First-principles data

We ran PBEsol on r2SCAN geometries on dissolved La in ZrSi2 in Cmcm (rich limits set by the pure elements or spontaneous vacancies, ignoring other compounds) (remark: the same calculation in r2SCAN missed its lab check) and found that its Q (V_Si mechanism, equilibrium, Zr-rich, from the most stable site) is 0.14 eV and its equilibrium E_a for Si-vacancy-assisted diffusion from the ground-state site, Si-rich is 4.70 eV. We ran PBEsol on r2SCAN geometries on Cd impurity in TiSi in Pnma (rich limits set by the pure elements or spontaneous vacancies, ignoring other compounds) (remark: the same calculation in r2SCAN missed its lab check; this route is in doubt) and found that its Q (V_Si mechanism, equilibrium, Ti-rich, from the most stable site) is 4.25 eV and its equilibrium E_a for Si-vacancy-assisted diffusion from the ground-state site, Si-rich is 6.56 eV. We ran RPBE on r2SCAN geometries on La impurity in NiSi in Pnma (rich limits set by the pure elements or spontaneous vacancies, ignoring other compounds) (remark: the same calculation in r2SCAN missed its lab check; may not be converged with the cell's size; this route is in doubt) and found that its Q (V_Si mechanism, equilibrium, Ni-rich, from the most stable site) is 0.22 eV and its equilibrium E_a for Si-vacancy-assisted diffusion from the ground-state site, Si-rich is 1.15 eV. We ran PBEsol on r2SCAN geometries on dissolved Be in IrSi in Pnma (rich limits set by the pure elements or spontaneous vacancies, ignoring other compounds) (remark: the same calculation in r2SCAN missed its lab check) and found that its Q (V_Si mechanism, equilibrium, Ir-rich, from the most stable site) is 2.95 eV and its equilibrium E_a for Si-vacancy-assisted diffusion from the ground-state site, Si-rich is 5.99 eV. When dissolved K in WSi2 in I4/mmm (rich limits set by the pure elements or spontaneous vacancies, ignoring other compounds) is calculated with RPBE on r2SCAN geometries (remark: the same calculation in r2SCAN missed its lab check; may not be converged with the cell's size; this route is in doubt), the Q (V_Si mechanism, equilibrium, W-rich, from the most stable site) is 1.65 eV and the equilibrium E_a for Si-vacancy-assisted diffusion from the ground-state site, Si-rich is 2.24 eV.